DFT results

When NH2⁺ formation by elimination of neutral SnH3 from gas-phase SnH3(NH2)⁺ is calculated with ωB97M-V//ωB97X-D3(BJ) (remark: not checked against measurements), the dissociation energy D_0 is 5.47 eV.
We ran HSE06 on r²SCAN geometries on an O atom (bonded to 2 Ga and 1 Zn; 2.96 Å from the defect) at interstitial H (charge -1; as a hydroxyl; nearest metals Ga at 2.4 Å, In at 2.6 Å, In at 2.8 Å, Ga at 2.8 Å and In at 2.8 Å) in low-density amorphous structure of InGaZnO4 at 5.53 grams per cubic centimetre (remark: such values missed their lab check; a learned potential made the glass; the structure isn't a minimum in HSE06; metals trap two of the electrons, and in HSE06 such forms are almost never as stable as charge +1; includes a lasting rearrangement of the glass) and found that its ¹⁷O QCC (C_Q) is 4.76 MHz.
We ran RPBE at r²SCAN's lattice on a hydrogen interstitial defect adjacent to a missing oxygen atom in HfO2 (hafnium oxide) (Pca2_1, #29) (charge +1, at a 3-fold site of O, C1 symmetry, local vibrational mode: the 3rd highest of 3) (remark: the H fills the vacancy; may lie within the host's longitudinal optical band) and found that its harmonic vibrational wavenumber is 794 cm⁻¹.
We ran LAK on r²SCAN geometries on an O atom (bonded to 3 Ga; 3.94 Å from the defect) at an O vacancy holding two H (charge 0; as two H on metals; the missing O was bonded to 1 In and 3 Ga; nearest metals Ga at 2.1 Å, Ga at 2.1 Å, In at 2.3 Å, Ga at 2.8 Å and In at 3.5 Å) in a-In-Ga-O (cation ratio In:Ga = 1:5) (remark: such values missed their lab check; a learned potential made the glass) and found that its ¹⁷O QCC (C_Q) is 5.22 MHz.